Computed values

r2SCAN run on tetragonal GaPt6Cr [P4/mmm], substitutional zinc impurity at the gallium site (Zn_Ga), 1 in 4 finished: lattice parameter a = 3.906 Å, unit-cell edge length c = 7.789 Å, average distance from the dopant site to its 12 nearest neighbors = 2.763 Å, volumetric strain based on volume per atom = -0.229 %
r2SCAN run on (100) monoclinic V3Mg2O8 surface [C2/m], 4.9 Å film finished: maximum local spin moment = 0.863 Bohr magnetons
r²SCAN+SOC run on CaBi [P63/mmc], (10-10) surface, 12.6 Å film (remark: doubtful) finished: work function Φ = 2.62 eV
r2SCAN run on In3Ga2AlAs6 [Pm] finished: calculated largest gap near EF = 0.331 eV, calculated highest occupied to lowest unoccupied eigenvalue gap = 0.331 eV
MACE-MPA-0 (machine-learned potential) run on rhombohedral TaAlPb2O6 [R-3], neutral aluminum vacancy (V_Al), 40-atom cell, from the pure elements finished: defect formation energy = 10.09 eV
HSEsol run on cubic InFe2Nb [Fm-3m] finished: average DOS within approximately ±0.4 eV of the Fermi level = 0.002 states/eV per atom
r2SCAN run on monoclinic Sn4SeSTe2 [Pm] finished: S–neighbour distance averaged over the 3 closest atoms = 2.656 Å, Se–neighbour distance averaged over the 3 closest atoms = 2.767 Å
HSE06 run on monoclinic SnGe2Te3 [Cm], neutral tellurium vacancy (V_Te) (site 1 of 6), 36-atom cell, from the pure elements (remark: doubtful: it includes the strain energy of another functional's geometry) finished: defect formation energy = 2.04 eV
r²SCAN+D3(BJ)-ATM run on (11-20) trigonal PtKO6I surface [P312], 5.2 Å film finished: calculated lowest direct band-gap energy E_dir = 1.416 eV
PBEsol run on RhCoAl2 [Fm-3m], neutral Rh-on-Al antisite, 32-atom cell finished: average DOS within approximately ±0.4 eV of the Fermi level = 0.501 states/eV per atom
PBEsol run on PbBa4At4, (001) thin film, about 11 Å thick (on the ordered crystal's own axes), with Cl for the outermost At finished: average nearest-neighbour interatomic distance = 3.220 Å, distance between the outermost atomic planes = 7.417 Å, nearest-neighbor distance between a substituted site and the rest of the film = 3.039 Å
r2SCAN run on tetragonal WK2Cl4Br2 [I4/m], substitutional niobium impurity at the tungsten site (Nb_W), 1 in 4 finished: lattice parameter a = 6.967 Å, unit-cell edge length c = 10.44 Å, average distance from the dopant site to its 6 nearest neighbors = 2.461 Å, volumetric strain based on volume per atom = 0.287 %
PBEsol run on monoclinic Bi3K4SbS4Se4 [Cm] finished: Bi–neighbour distance averaged over the 6 closest atoms = 2.892 Å, Sb–neighbour distance averaged over the 6 closest atoms = 2.843 Å
r2SCAN run on (110) monoclinic Sn4Ni2Pd surface [C2/m], 11.6 Å film finished: average DOS within approximately ±0.2 eV of the Fermi level = 0.546 states/eV per atom
PET-OMAD-S (machine-learned potential) run on orthorhombic PtLa2Ge3 [Pmm2], substitutional lutetium impurity at the lanthanum site (Lu_La) (next to 10 Ge and 2 Pt), 1 in 8 finished: substitution energy E_sub = 0.59 eV
PBEsol run on rhombohedral Nb2Zr2C3 [R-3m] finished: average volume per atom = 13.2 Å³ per atom
r²SCAN-L run on NiAs-type ScTe finished: average DOS within approximately ±0.2 eV of the Fermi level = 0.788 states/eV per atom, ⟨vF⟩ = 3.318 10⁵ m/s
HSE06 run on monoclinic Ga2In3P4As [Cm], substitutional tin impurity at the gallium site (Sn_Ga) (site 2 of 2), 1 in 6 (remark: doubtful: it includes the strain energy of another functional's geometry) finished: substitution energy E_sub = 1.89 eV
r2SCAN run on (110) triclinic GaAg2PdF6 surface [P-1], 9.7 Å film (remark: doubtful: the cells may differ in a second way, such as a distortion that only some of them made, so their differences needn't come from the stated change) finished: average DOS within approximately ±0.2 eV of the Fermi level = 0.350 states/eV per atom
r2SCAN run on (100) monoclinic Si2CGe surface [C2], 17.2 Å film finished: IP = 5.14 eV
PBEsol run on orthorhombic VTiO4 [Pmma] finished: lattice parameter a = 3.784 Å, b lattice parameter = 3.704 Å, unit-cell edge length c = 9.366 Å, density ρ = 4.119 g/cc, average nearest-neighbour interatomic distance = 1.898 Å, shortest nearest-neighbor distance = 1.881 Å
MS0 run on tetragonal WV2HfN2 [P4mm] finished: average DOS within approximately ±0.4 eV of the Fermi level = 0.520 states/eV per atom
r2SCAN run on (11-20) rhombohedral Al2CuAg2 surface [R3m], 4.3 Å film finished: work function Φ = 4.20 eV
r2SCAN run on rhombohedral AlZr2C [R-3m] finished: average DOS within approximately ±0.4 eV of the Fermi level = 0.350 states/eV per atom
SevenNet-l3i5+D3(BJ) (machine-learned potential) run on Nb2CSTe [P3m1] (remark: without LO-TO splitting) finished: ω_max(Γ) = 576 cm⁻¹
HSE06 run on hexagonal Zr2Hf3Ge3 [P63/mcm], substitutional gallium impurity at the germanium site (Ga_Ge), 1 in 12 finished: average DOS within approximately ±0.4 eV of the Fermi level = 0.372 states/eV per atom
r²SCAN+rVV10 run on corundum-type In2O3, substitutional iron impurity at the indium site (Fe_In), 1 in 16 finished: calculated largest gap near EF = 1.348 eV, calculated highest occupied to lowest unoccupied eigenvalue gap = 1.348 eV [observed: undoped In2O3 (corundum type, R-3c): band gap 3.0 eV (approximate)]
HSE06 run on tetragonal Rh2Ti2Y [I4/mmm], neutral titanium on the rhodium site (Ti_Rh), 25-atom cell finished: average DOS within approximately ±0.4 eV of the Fermi level = 0.731 states/eV per atom
r²SCAN+SOC run on Ti3Ir4In [P4/mmm], neutral Ti vacancy (site 2 of 3), 32-atom cell finished: average DOS within approximately ±0.4 eV of the Fermi level = 0.480 states/eV per atom
PBEsol run on TiNb2Zn6 [P6/mmm] finished: B0 = 141 GPa
PBEsol+D3(BJ) run on SrMgZnGa2 [I-4m2] finished: average DOS within approximately ±0.4 eV of the Fermi level = 0.406 states/eV per atom
HSE06 run on CdCoC2O6 [R-3], neutral Co vacancy, 40-atom cell finished: calculated highest occupied to lowest unoccupied eigenvalue gap = 0.632 eV, total spin moment per cell = 7 Bohr magnetons, maximum local spin moment = 3.198 Bohr magnetons